Relaxed structures from a DFT study of interstitial O at the perfect basal screw dislocation in GaN (P63mc)

They can include metastable forms and reference structures, such as a clean host or a free molecule. Learned potentials proposed many of the starting structures, and made any amorphous part.

The defect in the perfect supercell (Ga288N288O), relaxed in r2SCAN:
577
Lattice="16.5425 -15.5511 0 16.5425 15.5511 0 0 0 12.7345" pbc="T T T"
N 14.663 -11 0.038
Ga 12.834 -10.359 0.023
N 12.853 -8.409 0.012
N 18.387 -8.369 0.036
Ga 9.186 -7.778 0.004
Ga 14.688 -7.754 0.022
Ga 20.228 -7.764 0.006
N 9.19 -5.825 0.001
N 14.699 -5.808 0.013
N 20.223 -5.815 0.004
N 25.733 -5.826 -0.001
Ga 12.861 -5.179 0.005
Ga 18.379 -5.191 0.005
Ga 23.894 -5.189 0
N 12.865 -3.228 0
N 18.38 -3.236 0.003
N 23.894 -3.235 0.002
N 29.408 -3.233 0
Ga 14.705 -2.595 0.001
Ga 20.218 -2.599 0.001
Ga 25.731 -2.597 0.001
N 14.707 -0.641 0
N 20.219 -0.645 0.001
N 25.731 -0.644 0.002
N 31.243 -0.641 0.004
Ga 1.832 0.004 0.005
Ga 18.382 -0.006 0.001
Ga 23.892 -0.006 0.002
Ga 29.398 -0.01 0.006
N 18.381 1.948 -0.001
N 23.889 1.948 0.002
N 29.36 1.943 0.022
Ga 20.218 2.586 0.001
Ga 25.725 2.587 0.004
N 20.218 4.54 0
N 25.727 4.541 0.006
Ga 23.89 5.179 0.003
N 23.892 7.132 0.001
Ga 20.218 7.77 -0.001
Ga 14.703 12.956 0.001
N 18.357 -13.603 0.106
Ga 14.622 -12.952 0.055
Ga 18.381 -10.303 0.078
N 15.603 -13.594 1.613
N 11.926 -11.009 1.613
N 17.448 -10.997 1.643
Ga 15.61 -10.359 1.617
Ga 21.139 -10.371 1.585
N 10.101 -8.416 1.598
N 15.618 -8.407 1.605
N 21.141 -8.417 1.596
Ga 11.938 -7.773 1.603
Ga 17.455 -7.755 1.618
Ga 22.978 -7.78 1.591
N 6.433 -5.827 1.589
N 11.944 -5.821 1.598
N 17.457 -5.809 1.605
N 22.977 -5.826 1.593
Ga 10.107 -5.185 1.594
Ga 15.62 -5.175 1.603
Ga 21.14 -5.183 1.596
Ga 26.651 -5.189 1.591
N 4.595 -3.234 1.582
N 10.111 -3.233 1.589
N 15.623 -3.226 1.596
N 21.138 -3.231 1.595
N 26.65 -3.235 1.593
Ga 6.434 -2.595 1.585
Ga 11.948 -2.593 1.592
Ga 17.463 -2.596 1.595
Ga 22.976 -2.596 1.594
Ga 28.487 -2.599 1.594
N 0.91 -0.648 1.587
N 6.432 -0.641 1.58
N 11.951 -0.641 1.589
N 17.464 -0.642 1.593
N 22.975 -0.643 1.594
N 28.483 -0.646 1.598
Ga 4.595 0.003 1.575
Ga 10.113 -0.003 1.585
Ga 15.626 -0.004 1.591
Ga 21.137 -0.006 1.593
Ga 26.644 -0.007 1.597
Ga 32.159 -0.002 1.598
N 10.116 1.95 1.581
N 15.627 1.949 1.589
N 21.135 1.947 1.593
N 26.63 1.946 1.602
N 4.591 1.956 1.558
Ga 6.432 2.588 1.574
Ga 11.953 2.589 1.586
Ga 17.464 2.587 1.591
Ga 22.971 2.586 1.595
Ga 28.458 2.59 1.614
N 6.434 4.542 1.584
N 11.951 4.542 1.588
N 17.463 4.54 1.59
N 22.973 4.539 1.595
Ga 10.113 5.18 1.586
Ga 15.626 5.18 1.589
Ga 21.135 5.178 1.592
Ga 26.636 5.183 1.603
N 10.112 7.134 1.589
N 15.625 7.133 1.589
N 21.136 7.131 1.59
Ga 11.949 7.772 1.589
Ga 17.462 7.771 1.588
Ga 22.973 7.771 1.592
N 11.948 9.725 1.59
N 17.462 9.725 1.586
Ga 15.623 10.362 1.59
Ga 21.138 10.363 1.587
N 15.621 12.315 1.591
Ga 17.459 12.952 1.587
Ga 17.447 -12.951 1.675
N 18.393 -13.614 3.194
Ga 14.682 -12.959 3.205
N 14.691 -11.006 3.206
N 20.218 -11.008 3.179
Ga 12.855 -10.367 3.199
Ga 18.382 -10.356 3.215
N 12.861 -8.415 3.192
N 18.381 -8.407 3.202
N 23.898 -8.418 3.182
Ga 9.185 -7.778 3.189
Ga 14.7 -7.774 3.199
Ga 20.221 -7.776 3.187
N 9.189 -5.826 3.185
N 14.702 -5.822 3.193
N 20.22 -5.823 3.187
N 25.734 -5.826 3.183
Ga 7.352 -5.188 3.181
Ga 12.865 -5.184 3.189
Ga 18.382 -5.182 3.195
Ga 23.895 -5.188 3.184
N 7.354 -3.235 3.175
N 12.868 -3.232 3.184
N 18.382 -3.23 3.19
N 23.894 -3.235 3.186
N 29.407 -3.236 3.184
Ga 3.678 -2.598 3.174
Ga 9.192 -2.595 3.18
Ga 14.706 -2.592 3.188
Ga 20.22 -2.595 3.188
Ga 25.731 -2.598 3.186
N 3.679 -0.644 3.168
N 9.194 -0.643 3.176
N 14.708 -0.64 3.184
N 20.219 -0.642 3.186
N 25.729 -0.645 3.188
N 31.24 -0.644 3.186
Ga 1.839 -0.014 3.176
Ga 7.357 -0.004 3.17
Ga 12.871 -0.003 3.18
Ga 18.381 -0.005 3.186
Ga 23.891 -0.006 3.187
Ga 29.401 -0.006 3.189
N 7.361 1.949 3.16
N 12.875 1.95 3.175
N 18.381 1.948 3.184
N 23.885 1.947 3.189
N 29.392 1.949 3.195
Ga 3.685 2.588 3.162
Ga 9.198 2.588 3.171
Ga 14.71 2.588 3.18
Ga 20.218 2.585 3.185
Ga 25.719 2.587 3.194
N 9.195 4.542 3.177
N 14.708 4.541 3.18
N 20.218 4.539 3.184
N 25.723 4.54 3.194
Ga 7.357 5.18 3.175
Ga 12.871 5.18 3.179
Ga 18.381 5.178 3.182
Ga 23.887 5.179 3.188
N 12.868 7.133 3.18
N 18.381 7.131 3.18
N 23.891 7.132 3.185
Ga 9.193 7.772 3.181
Ga 14.706 7.77 3.18
Ga 20.218 7.769 3.181
N 14.704 9.723 3.18
N 20.22 9.722 3.178
Ga 12.866 10.362 3.182
Ga 18.382 10.359 3.178
N 18.383 12.311 3.174
Ga 14.702 12.953 3.183
Ga 17.458 -12.958 4.743
N 4.619 1.946 4.739
N 15.618 -13.603 4.782
N 11.94 -11.01 4.79
N 17.458 -11.007 4.794
Ga 15.62 -10.369 4.794
Ga 21.144 -10.373 4.769
N 10.106 -8.418 4.78
N 15.622 -8.416 4.788
N 21.141 -8.419 4.776
Ga 11.944 -7.778 4.785
Ga 17.461 -7.777 4.796
Ga 22.978 -7.779 4.774
N 6.434 -5.829 4.772
N 11.947 -5.825 4.781
N 17.461 -5.824 4.786
N 22.977 -5.826 4.776
Ga 10.11 -5.188 4.776
Ga 15.623 -5.186 4.784
Ga 21.138 -5.187 4.779
Ga 26.652 -5.188 4.775
N 4.6 -3.239 4.763
N 10.113 -3.235 4.771
N 15.624 -3.233 4.779
N 21.138 -3.234 4.779
N 26.651 -3.235 4.777
Ga 6.437 -2.598 4.768
Ga 11.95 -2.595 4.775
Ga 17.463 -2.597 4.782
Ga 22.975 -2.597 4.778
Ga 28.488 -2.597 4.777
N 0.913 -0.66 4.756
N 6.441 -0.646 4.763
N 11.954 -0.643 4.772
N 17.463 -0.643 4.778
N 22.974 -0.644 4.779
N 28.485 -0.644 4.78
Ga 4.605 -0.006 4.757
Ga 10.118 -0.004 4.766
Ga 15.626 -0.004 4.776
Ga 21.136 -0.006 4.779
Ga 26.647 -0.006 4.78
Ga 32.165 -0.008 4.775
N 10.127 1.948 4.757
N 15.626 1.949 4.774
N 21.134 1.947 4.778
N 26.643 1.948 4.782
Ga 6.452 2.587 4.755
Ga 11.96 2.589 4.766
Ga 17.463 2.587 4.775
Ga 22.97 2.586 4.781
Ga 28.477 2.589 4.787
N 6.442 4.541 4.767
N 11.955 4.542 4.77
N 17.463 4.54 4.774
N 22.971 4.539 4.78
Ga 10.118 5.182 4.766
Ga 15.625 5.178 4.773
Ga 21.135 5.177 4.776
Ga 26.645 5.18 4.784
N 10.113 7.135 4.771
N 15.624 7.131 4.773
N 21.137 7.129 4.773
Ga 11.95 7.772 4.772
Ga 17.461 7.767 4.772
Ga 22.973 7.769 4.776
N 11.948 9.725 4.774
N 17.461 9.72 4.769
Ga 15.623 10.358 4.772
Ga 21.139 10.36 4.769
N 15.621 12.311 4.773
Ga 17.461 12.943 4.764
N 18.409 -13.627 6.258
N 3.686 -0.653 6.349
Ga 1.847 -0.023 6.335
N 7.398 1.944 6.328
Ga 3.701 2.579 6.331
Ga 9.22 2.59 6.348
Ga 14.691 -12.964 6.372
N 14.7 -11.012 6.385
N 20.227 -11.017 6.359
Ga 12.863 -10.37 6.379
Ga 18.389 -10.373 6.386
N 12.865 -8.417 6.375
N 18.383 -8.422 6.382
N 23.9 -8.414 6.364
Ga 9.188 -7.78 6.37
Ga 14.706 -7.78 6.381
Ga 20.22 -7.779 6.369
N 9.191 -5.828 6.368
N 14.704 -5.827 6.375
N 20.218 -5.827 6.369
N 25.735 -5.825 6.367
Ga 7.354 -5.191 6.364
Ga 12.867 -5.187 6.372
Ga 18.379 -5.194 6.38
Ga 23.895 -5.188 6.368
N 7.359 -3.239 6.357
N 12.868 -3.234 6.368
N 18.38 -3.239 6.373
N 23.895 -3.235 6.369
N 29.408 -3.235 6.368
Ga 3.682 -2.605 6.356
Ga 9.196 -2.598 6.362
Ga 14.707 -2.596 6.371
Ga 20.218 -2.601 6.372
Ga 25.732 -2.597 6.37
N 9.204 -0.646 6.358
N 14.708 -0.643 6.368
N 20.218 -0.646 6.37
N 25.731 -0.644 6.372
N 31.245 -0.645 6.367
Ga 7.368 -0.007 6.351
Ga 12.871 -0.004 6.364
Ga 18.381 -0.006 6.37
Ga 23.892 -0.007 6.371
Ga 29.407 -0.007 6.37
N 12.872 1.95 6.362
N 18.38 1.948 6.368
N 23.891 1.947 6.372
N 29.401 1.947 6.375
Ga 14.709 2.588 6.365
Ga 20.217 2.586 6.369
Ga 25.727 2.586 6.375
N 9.205 4.543 6.358
N 14.708 4.541 6.365
N 20.217 4.539 6.369
N 25.728 4.539 6.375
Ga 7.368 5.185 6.354
Ga 12.87 5.18 6.364
Ga 18.38 5.177 6.367
Ga 23.891 5.178 6.37
N 12.868 7.133 6.365
N 18.38 7.131 6.365
N 23.893 7.13 6.367
Ga 9.195 7.773 6.364
Ga 14.705 7.769 6.365
Ga 20.219 7.766 6.365
N 14.704 9.722 6.364
N 20.221 9.717 6.361
Ga 12.866 10.362 6.366
Ga 18.384 10.352 6.359
N 18.387 12.302 6.352
Ga 14.703 12.952 6.364
Ga 17.449 -12.982 7.795
Ga 21.159 -10.358 7.939
N 4.606 -3.249 7.943
Ga 6.443 -2.603 7.949
N 0.917 -0.678 7.92
N 6.455 -0.654 7.943
Ga 4.621 -0.014 7.934
N 4.702 1.933 7.868
Ga 6.501 2.593 7.914
N 6.458 4.545 7.943
Ga 17.46 12.93 7.937
N 15.623 -13.609 7.964
N 11.942 -11.01 7.969
N 17.459 -11.043 7.96
Ga 15.629 -10.375 7.978
N 10.106 -8.419 7.962
N 15.622 -8.423 7.973
N 21.144 -8.41 7.955
Ga 11.943 -7.778 7.965
Ga 17.471 -7.807 7.991
Ga 22.98 -7.777 7.958
N 6.437 -5.832 7.956
N 11.946 -5.825 7.963
N 17.463 -5.843 7.971
N 22.978 -5.825 7.96
Ga 10.109 -5.188 7.96
Ga 15.629 -5.19 7.965
Ga 21.135 -5.197 7.965
Ga 26.653 -5.188 7.959
N 10.112 -3.235 7.956
N 15.626 -3.236 7.961
N 21.137 -3.241 7.963
N 26.653 -3.234 7.961
Ga 11.949 -2.595 7.958
Ga 17.463 -2.598 7.964
Ga 22.974 -2.6 7.962
Ga 28.49 -2.596 7.96
N 11.953 -0.642 7.956
N 17.463 -0.644 7.961
N 22.974 -0.646 7.962
N 28.49 -0.642 7.964
Ga 10.116 -0.004 7.952
Ga 15.626 -0.005 7.96
Ga 21.136 -0.007 7.962
Ga 26.651 -0.005 7.963
Ga 32.173 -0.014 7.957
N 10.12 1.95 7.951
N 15.626 1.948 7.958
N 21.135 1.947 7.961
N 26.649 1.948 7.965
Ga 11.956 2.588 7.955
Ga 17.462 2.586 7.959
Ga 22.972 2.586 7.962
Ga 28.486 2.588 7.968
N 11.953 4.542 7.956
N 17.462 4.54 7.959
N 22.973 4.539 7.962
Ga 10.115 5.181 7.954
Ga 15.625 5.179 7.958
Ga 21.136 5.177 7.96
Ga 26.647 5.179 7.965
N 10.112 7.134 7.957
N 15.624 7.133 7.957
N 21.137 7.13 7.958
Ga 11.949 7.772 7.957
Ga 17.462 7.769 7.957
Ga 22.976 7.768 7.959
N 11.949 9.725 7.958
N 17.462 9.723 7.955
Ga 15.622 10.357 7.956
Ga 21.142 10.352 7.951
N 15.619 12.309 7.957
N 2.063 1.775 9.098
N 20.271 -11.005 9.52
N 23.897 -8.418 9.55
Ga 7.353 -5.191 9.549
N 7.356 -3.239 9.546
Ga 3.696 -2.622 9.538
Ga 9.193 -2.596 9.547
N 3.711 -0.682 9.527
N 9.197 -0.643 9.545
Ga 1.863 -0.095 9.509
Ga 7.36 -0.006 9.539
Ga 12.87 -0.004 9.549
N 7.366 1.949 9.537
N 12.872 1.949 9.548
Ga 3.831 2.596 9.459
Ga 9.203 2.588 9.545
Ga 14.708 2.588 9.55
N 9.197 4.542 9.546
N 14.707 4.541 9.549
Ga 7.358 5.179 9.545
Ga 12.87 5.18 9.548
N 12.868 7.133 9.549
N 18.381 7.132 9.549
Ga 9.192 7.771 9.549
Ga 14.705 7.771 9.55
Ga 20.218 7.769 9.549
N 20.22 9.723 9.547
Ga 18.382 10.361 9.547
N 18.385 12.318 9.542
Ga 14.706 12.956 9.549
Ga 14.71 -12.947 9.56
N 14.701 -10.998 9.574
Ga 18.366 -10.515 9.62
Ga 12.858 -10.367 9.559
N 18.375 -8.485 9.575
N 12.859 -8.415 9.558
Ga 9.188 -7.78 9.554
Ga 14.694 -7.764 9.553
Ga 20.201 -7.808 9.555
N 9.191 -5.827 9.552
N 14.7 -5.816 9.553
N 20.214 -5.843 9.554
N 25.734 -5.826 9.55
Ga 12.864 -5.182 9.554
Ga 18.38 -5.196 9.559
Ga 23.896 -5.188 9.552
N 12.866 -3.231 9.551
N 18.381 -3.24 9.555
N 23.895 -3.235 9.553
N 29.411 -3.233 9.552
Ga 14.707 -2.598 9.553
Ga 20.218 -2.599 9.553
Ga 25.732 -2.597 9.552
N 14.707 -0.644 9.551
N 20.218 -0.646 9.553
N 25.731 -0.643 9.554
N 31.252 -0.638 9.553
Ga 18.381 -0.006 9.553
Ga 23.892 -0.007 9.553
Ga 29.411 0 9.554
N 18.381 1.948 9.551
N 23.891 1.947 9.553
N 29.413 1.955 9.559
Ga 20.217 2.586 9.552
Ga 25.727 2.587 9.555
N 20.218 4.539 9.552
N 25.728 4.54 9.556
Ga 18.38 5.178 9.55
Ga 23.891 5.178 9.553
N 23.893 7.13 9.552
N 14.705 9.725 9.551
Ga 12.867 10.364 9.55
O 18.345 -12.765 10.119
Ga 21.14 -10.37 11.134
N 10.105 -8.417 11.147
N 21.139 -8.417 11.149
Ga 11.942 -7.774 11.149
Ga 22.975 -7.78 11.14
N 6.435 -5.83 11.141
N 11.946 -5.822 11.147
N 17.46 -5.835 11.149
N 22.976 -5.827 11.142
Ga 10.108 -5.186 11.143
Ga 15.624 -5.191 11.149
Ga 21.136 -5.192 11.14
Ga 26.652 -5.188 11.142
N 4.601 -3.243 11.141
N 10.11 -3.233 11.14
N 15.624 -3.235 11.146
N 21.138 -3.237 11.143
N 26.652 -3.234 11.144
Ga 6.437 -2.598 11.136
Ga 11.948 -2.593 11.142
Ga 17.462 -2.598 11.146
Ga 22.974 -2.598 11.144
Ga 28.489 -2.596 11.142
N 0.927 -0.616 11.126
N 6.439 -0.645 11.132
N 11.951 -0.641 11.14
N 17.463 -0.644 11.144
N 22.975 -0.645 11.145
N 28.489 -0.642 11.143
Ga 4.597 -0.013 11.124
Ga 10.113 -0.003 11.137
Ga 15.626 -0.005 11.142
Ga 21.137 -0.007 11.144
Ga 26.649 -0.005 11.145
Ga 32.162 -0.001 11.148
N 4.592 1.941 11.115
N 10.117 1.949 11.137
N 15.626 1.949 11.141
N 21.136 1.947 11.144
N 26.644 1.949 11.146
Ga 6.441 2.584 11.132
Ga 11.953 2.588 11.139
Ga 17.463 2.587 11.142
Ga 22.972 2.586 11.145
Ga 28.478 2.591 11.146
N 6.438 4.537 11.139
N 11.951 4.542 11.14
N 17.462 4.54 11.142
N 22.973 4.539 11.145
Ga 10.113 5.18 11.139
Ga 15.625 5.179 11.141
Ga 21.136 5.178 11.143
Ga 26.643 5.181 11.148
N 10.112 7.134 11.14
N 15.625 7.133 11.141
N 21.137 7.132 11.142
Ga 11.949 7.772 11.14
Ga 17.462 7.771 11.14
Ga 22.975 7.769 11.143
N 11.948 9.726 11.141
N 17.462 9.726 11.139
Ga 15.625 10.366 11.14
Ga 21.14 10.357 11.142
N 15.627 12.323 11.142
Ga 17.465 12.96 11.135
N 15.548 -13.599 11.195
N 11.939 -11.007 11.153
Ga 15.554 -10.3 11.186
N 15.592 -8.368 11.159
Ga 17.461 -7.799 11.151
N 17.367 -10.872 11.301
Ga 17.232 -12.796 11.528
N 20.203 -10.998 12.728
N 23.896 -8.418 12.732
Ga 7.352 -5.188 12.733
N 7.354 -3.235 12.729
Ga 3.676 -2.594 12.726
Ga 9.192 -2.595 12.731
N 3.67 -0.637 12.719
N 9.194 -0.642 12.729
Ga 7.355 -0.005 12.724
Ga 12.87 -0.003 12.732
N 7.357 1.948 12.721
N 12.872 1.95 12.73
Ga 3.648 2.6 12.7
Ga 9.195 2.588 12.726
Ga 14.708 2.588 12.732
N 9.194 4.541 12.729
N 14.707 4.541 12.732
Ga 7.355 5.18 12.728
Ga 12.87 5.18 12.731
Ga 18.381 5.178 12.733
N 12.868 7.134 12.732
N 18.38 7.132 12.732
Ga 9.191 7.771 12.732
Ga 14.706 7.772 12.732
N 14.705 9.727 12.731
N 20.217 9.723 12.732
Ga 12.866 10.364 12.733
Ga 18.381 10.364 12.729
N 18.38 12.321 12.726
